First-principles data

crystal; symmetry; system; functional; remark; result
extra yttrium atom in organosilicate glass (SiCOH) in which every Si bears one methyl group; -; ensemble mean over amorphous models, lowest-energy site in each; HSE06 on r²SCAN geometries; "not checked against measurements; the glass is a bond-switching model"; "transition level ε(+2/+1) measured from the VBM 1.78 eV; transition level ε(+1/0) measured from the VBM 5.31 eV"
α-quartz SiO2; -; P at the Si position next to the O self-interstitial (P_Si–O_i), spin state with total moment 0 μB for defect charge +1 and 1 μB for defect charge 0, metastable form of the defect at charge 0; HSE06 hybrid DFT; -; "transition level ε(+1/0) measured from the VBM 2.79 eV; transition level ε(+1/0) measured down from the CBM 5.03 eV"
MgZn3Se4 (magnesium zinc selenide); P-43m; Ga at the Mg position (Ga_Mg), ordered alloy; HSE06 + a hydrogenic model with r²SCAN's band mass; "the host's gap may be too narrow; this method missed its lab check"; "transition level ε(+1/0) measured from the VBM 2.61 eV; transition level ε(+1/0) measured down from the CBM 0.03 eV"
MgZn7Se8; F-43m; interstitial As, an ordered alloy; DD-RSH-CAM; "a lower state may be missing; the guest may have taken a host atom's site; this method missed its lab check"; "transition level ε(+3/+1) measured from the VBM 0.86 eV; transition level ε(+3/+1) measured down from the CBM 2.34 eV"
hexagonal La2O3; -; O self-interstitial (O_i), μ_tot(q = -1) = 1 μB, μ_tot(q = -2) = 0 μB; HISS; "one charge is never the lowest (negative U); this method missed its lab check"; "transition level ε(-1/-2) measured from the VBM 2.16 eV; transition level ε(-1/-2) measured down from the CBM 3.73 eV"
isolated Rh atom dissolved in low-density a-SiO2; -; ensemble mean over amorphous models, lowest-energy site in each; r²SCAN+rVV10 on r²SCAN geometries; "not checked against measurements; the glass is a bond-switching model"; "transition level ε(+2/+1) measured from the VBM 0.43 eV; transition level ε(+1/0) measured from the VBM 3.35 eV; transition level ε(0/-1) measured from the VBM 4.66 eV"
m-HfO2; -; S at the O position next to S at the O position (S_O–S_O), ground-state structure at each charge state q; HSE06 hybrid DFT; not checked against measurements; "transition level ε(+2/0) measured from the VBM 2.48 eV; rate of change with pressure of ET − EV for the (+2/0) level -5 meV/GPa; pressure coefficient of the energy separation from the (+2/0) level up to the CBM 5 meV/GPa"
adsorbed F atom on free-standing monolayer 2H-WSe2 under 2% biaxial compressive strain; -; -; HSE06 hybrid DFT; such values missed their lab check; "transition level ε(0/-1) measured from the VBM 0.67 eV; transition level ε(0/-1) measured down from the CBM 1.48 eV; CTL (0/-1) w.r.t. vacuum -4.74 eV"
wurtzite ZnO; -; Pt at the Zn position (Pt_Zn), ground-state structure at each charge state q; r2SCAN meta-GGA; "the spin is unsure; not checked against measurements"; "transition level ε(+1/0) measured from the VBM 0.96 eV; rate of change with pressure of ET − EV for the (+1/0) level -6 meV/GPa; pressure coefficient of the energy separation from the (+1/0) level up to the CBM 16 meV/GPa"
As2Se3; C2/m; Be on As's site, on the 4i site with 6 Se neighbours at a mean 2.68 Å; r²SCAN+rVV10 with HSE06 band edges; "a charge may not be stable; this method missed its lab check"; "transition level ε(+1/-1) measured from the VBM 0.04 eV; transition level ε(+1/-1) measured down from the CBM 1.02 eV"
zinc-blende GaP; F-43m; P vacancy (V_P), μ_tot(q = 0) = 1 μB, μ_tot(q = -1) = 0 μB; HSE06 hybrid DFT; one charge is never the lowest (negative U); "transition level ε(0/-1) measured from the VBM 1.00 eV; transition level ε(0/-1) measured down from the CBM 1.26 eV"
zinc-blende BP; -; Ba at the B position (Ba_B); r²SCAN with HSE06 band edges; "not converged with the cell's size; this method missed its lab check"; "transition level ε(+1/0) measured from the VBM 0.56 eV; transition level ε(+1/0) measured down from the CBM 1.40 eV"
ZrSiO4; I41/amd; vanadium (V, which isn't a vacancy) on Si's site; r²SCAN with HSE06 band edges; "less sure for a partly filled d or f shell; a charge may not be stable; the carriers may be the host's own; the host's gap may be too narrow; this method missed its lab check"; "transition level ε(-1/-2) measured from the VBM 6.29 eV; transition level ε(-1/-2) measured down from the CBM 0.16 eV"
diamond-cubic Ge; Fd-3m; substitutional B dopant next to a vacancy (B_Ge–V_Ge), μ_tot(q = -2) = 1 μB, μ_tot(q = -3) = 0 μB; DD-r²SCAN; "the pair isn't bound at some charges; less sure for a partly filled level; depends on the cell's size"; "transition level ε(-2/-3) measured from the VBM 0.59 eV; transition level ε(-2/-3) measured down from the CBM 0.11 eV"
bixbyite Y2O3; -; O self-interstitial (O_i), μ_tot(q = +1) = 1 μB, μ_tot(q = 0) = 0 μB; HSE06 hybrid DFT; -; "transition level ε(+1/0) measured from the VBM 0.80 eV; transition level ε(+1/0) measured down from the CBM 4.86 eV"
zinc-blende GaAs; F-43m; Sb on Ga's site, in its lowest form at each charge; HSE06 hybrid DFT; -; "transition level ε(+1/0) measured from the VBM 1.09 eV; rate of change with pressure of ET − EV for the (+1/0) level 19 meV/GPa; pressure coefficient of the energy separation from the (+1/0) level up to the CBM 98 meV/GPa"
B3 AlAs; -; O at the As position next to an Al vacancy (O_As–V_Al), ground-state structure at each charge state q; DD-r²SCAN; not checked against measurements; "transition level ε(-1/-2) measured from the VBM 1.18 eV; rate of change with pressure of ET − EV for the (-1/-2) level -7 meV/GPa; pressure coefficient of the energy separation from the (-1/-2) level up to the CBM -11 meV/GPa"
luzonite-type AlGa3As4; -; Cr at the Al position (Cr_Al), ordered alloy; DD-RSH-CAM; "less sure for a partly filled d or f shell; a charge may not be stable; this method missed its lab check"; "transition level ε(+1/0) measured from the VBM 0.04 eV; transition level ε(+1/0) measured down from the CBM 1.85 eV"
sapphire (Al2O3); -; N at the O position next to an O vacancy (N_O–V_O), spin state with total moment 1 μB for defect charge +2 and 0 μB for defect charge +1, metastable form of the defect at charge +2; r2SCAN meta-GGA; this method missed its lab check; "transition level ε(+2/+1) measured from the VBM 0.97 eV; transition level ε(+2/+1) measured down from the CBM 6.18 eV"
Al7BN8; Cm; Pd at the Al position (Pd_Al), alloy with ordered site occupancy, 4b crystallographic site with 4 adjacent nitrogen atoms, 1.90 Å away on average; r²SCAN with HSE06 band edges; "less sure for a partly filled d or f shell; a charge may not be stable; the host's gap may be too narrow"; "transition level ε(+3/+2) measured from the VBM 0.99 eV; transition level ε(+3/+2) measured down from the CBM 4.10 eV; transition level ε(+2/+1) measured from the VBM 1.21 eV; transition level ε(+2/+1) measured down from the CBM 3.88 eV; transition level ε(+1/0) measured from the VBM 1.43 eV; transition level ε(+1/0) measured down from the CBM 3.66 eV"
rutile SnO2; -; Pt at the Sn position (Pt_Sn); r²SCAN with HSE06 band edges; "spin-orbit coupling matters here, and is left out; less sure for a partly filled d or f shell; the host's gap may be too narrow"; "transition level ε(+1/0) measured from the VBM 1.22 eV; transition level ε(+1/0) measured down from the CBM 1.63 eV"
hafnon (HfSiO4); -; Fe at the Hf position (Fe_Hf), ground-state structure at each charge state q; HSE06 hybrid DFT; not checked against measurements; "transition level ε(-1/-2) measured from the VBM 4.02 eV; rate of change with pressure of ET − EV for the (-1/-2) level 45 meV/GPa; pressure coefficient of the energy separation from the (-1/-2) level up to the CBM -20 meV/GPa"
zinc blende BN; -; copper atom occupying a boron lattice site, net spin 2 μB at charge 0 and 1 μB at charge -1, in a metastable form at charge 0; r2SCAN meta-GGA; this method missed its lab check; "transition level ε(0/-1) measured from the VBM 1.61 eV; transition level ε(0/-1) measured down from the CBM 3.38 eV"
ceria (CeO2); Fm-3m; Sr on Ce's site; DD-RSH-CAM; r2SCAN misplaces the host's 4f levels; "transition level ε(+2/0) measured from the VBM 1.48 eV; transition level ε(+2/0) measured down from the CBM 3.66 eV; transition level ε(0/-2) measured from the VBM 1.71 eV; transition level ε(0/-2) measured down from the CBM 3.42 eV"